N₄Si₃, PKA on the Si sublattice, β-Si3N4 structure, bonded to 4 N, 182-atom cell at 0 K, kicked about 3° off [10-10], 51° from pointing at a bonded neighbour, on a line that passes 1.1 Å from the Si atom 2.8 Å ahead by r2SCAN molecular dynamics → maximum kinetic energy of any atom other than the PKA at a recoil energy of 11.9 eV 1.1 eV, maximum kinetic energy of any atom other than the PKA at a recoil energy of 14.3 eV 1.7 eV, maximum kinetic energy of any atom other than the PKA at a recoil energy of 17.2 eV 2.6 eV, maximum kinetic energy of any atom other than the PKA at a recoil energy of 20.6 eV 2.5 eV, maximum kinetic energy of any atom other than the PKA at a recoil energy of 24.8 eV 3.4 eV, maximum kinetic energy of any atom other than the PKA at a recoil energy of 29.7 eV 4.3 eV